First-principles data

Crystal & System & Functional & C_Q(⁶⁹Ga) [MHz] & Spin-up minus spin-down electron count in the atom's Voronoi cell [electrons] \\
\hline
beta-Ga2O3 & Si-Li pair (Si_Ga–Li_Ga), charge +1, spin 1, on the Ga site with 4 O at a mean 1.84 Å and the Ga site with 4 O at a mean 1.84 Å, about C1 symmetry, nucleus: Ga with 6 O at 1.93 to 2.07 Å, 2.03 Å from the atom with the most spin & PBEsol on HSE06 geometries & 11.3 & -0.007 \\